Simulation summary

* Au5 Cu1 (Cmmm): r²SCAN E_form -0.02 eV/atom
* Hf1 S2 Se2 Ti1 (Pm), ultrathin sheet, 1-layer-thick film: r2SCAN+D3(BJ) E_form -1.48 eV/atom
* Mo2S2SeTe (C2/m): r2SCAN+rVV10 E_form -0.78 eV/atom
* Sc2CrC2 (C2/m): r²SCAN E_form -0.46 eV/atom
* MnNiFe6Co6 (Amm2): MACE-MPA-0 (machine-learned potential) E_form 0.01 eV/atom
* CsRbAg6Te2S2 (Cm): PBEsol E_form -0.34 eV/atom
* Cd5HgS3Te3 (Cm): r²SCAN E_form -0.56 eV/atom
* Ru1 Si1 Ti1 (Pnma): MS0 (remark: doubtful: it includes the strain energy of another functional's geometry) E_form -0.79 eV/atom
* Cu1 Mo1 (P4/mmm): BLYP (remark: doubtful: it includes the strain energy of another functional's geometry) E_form 0.27 eV/atom
* Mo3 Nb3 Pt2 (R32): GAM (remark: doubtful: it includes the strain energy of another functional's geometry) E_form -0.16 eV/atom
* AuSb2S2 (P21/m), sheet, 1 layer: HSE06 (remark: doubtful: it includes the strain energy of another functional's geometry) E_form -0.02 eV/atom
* In2 Sc3 Te6 (C2/m): r²SCAN E_form -1.08 eV/atom
* In2Ga2SSe3 (Pm): PET-OMat-S+D3(BJ) (machine-learned potential) E_form -0.54 eV/atom
* Hg8 S1 Se3 Te4 (C2): PBEsol E_form -0.16 eV/atom
* Ba4 Cl1 Sb1 Te2 (I4/mmm): N12 (remark: doubtful: it includes the strain energy of another functional's geometry) E_form -1.55 eV/atom
* Li5CuO4 (P-1): HSE06 E_form -1.55 eV/atom
* ordered Cd0.75Hg0.25Se (Amm2): PBEsol+D3 (remark: doubtful: it includes the strain energy of another functional's geometry) E_form -0.43 eV/atom
* Co6CuAg (Pmm2): WC (remark: doubtful: it includes the strain energy of another functional's geometry) E_form 0.25 eV/atom
* Mg1 Pb6 S8 Zn1 (P-1): LDA (remark: doubtful: it includes the strain energy of another functional's geometry) E_form -0.76 eV/atom
* SrRhNiGa2 (I-4m2): OFR2 (remark: doubtful: it includes the strain energy of another functional's geometry) E_form -0.54 eV/atom
* Br6 Hf1 Li2 (P-31m): TM (remark: doubtful: it includes the strain energy of another functional's geometry) E_form -1.70 eV/atom
* Cu1 Pt1 Zr4 (I422): optPBE-vdW (remark: doubtful: it includes the strain energy of another functional's geometry) E_form -0.46 eV/atom
* Al1 Cu1 Ni1 Zn1 (P4mm): vdW-DF-cx (remark: doubtful: it includes the strain energy of another functional's geometry) E_form -0.33 eV/atom
* AuAlSeS (Cm): r2SCAN+SOC E_form -0.73 eV/atom